Formula; System; Theory; Remark; Result
aqueous-phase HF attack that cleaves the Zr–O bond of the Zr-silicate model cluster ZrF3-OSi(OH)3; with 3 extra explicit water molecules and 1 M etchant, route where the new group first attaches to the metal; PBE0-D3(BJ)/SMD//B3LYP-D4; "this method missed its lab check; the change with temperature is unreliable; the metal has fewer neighbors than in many solids, so may react far more easily than its film; the metal may hold too few waters; ωB97M-V's barriers on metals are below measured ones; forms with a further bridge, which can be much lower, were left out"; log₁₀(k_TST/s⁻¹) per bond (80 °C, [etchant] = 1 M) 7.5
aqueous Si-N scission with H3PO4 as the etching species (SiF3-N(CH3)2 cluster for SiCN); associative pathway, 3 additional explicit waters, etchant concentration 1 mol/L; LC-ωPBE-D3(BJ)/SMD//B3LYP-D4; "this method missed its lab check; the change with temperature is unreliable; another path, with a much lower barrier, may be taken instead; rough, as its top isn't a saddle; ωB97M-V's Si-N barriers are far below those from measured etch rates"; "log₁₀(k_TST/s⁻¹) per bond (80 °C, [etchant] = 1 M) 2.5; log₁₀(k_TST/s⁻¹) per bond (160 °C, [etchant] = 1 M) 4.7"